Task: estimate the r2SCAN on HSE06 geometries result for the yttrium–aluminum complex (Y_Zr–Al_Zr) in monoclinic ZrO₂ (charge -1, spin 1/2, about C1 symmetry, nucleus: Zr with 7 O at 2.03 to 2.35 Å, 2.17 Å from the atom with the most spin) (remark: this charge is never the stable one; the isotropic part is numerically unsure by about 3 MHz; the isotropic part lacks core polarization; in a test radical the isotropic part was over 25% off the all-electron value).
Answer: a_iso(⁹¹Zr) 11.0 MHz

Q: What does r2SCAN on HSE06 geometries give for the hydrogen–tungsten complex (Hᵢ–W_Hf) in ordered Hf₀.₅Zr₀.₅O₂ (Pc, #7) (polar orthorhombic phase, Hf and Zr in alternate (001) planes, charge -2, spin 1/2, about C1 symmetry, nucleus: Zr with 7 O at 2.03 to 2.35 Å, 3.76 Å from the atom with the most spin) (remark: hardly checked against measurements for such a metal; the isotropic part is numerically unsure by about 3 MHz; the isotropic part lacks core polarization; in a test radical the isotropic part was over 25% off the all-electron value)?
A: The a_iso(⁹¹Zr) is -7.13 MHz.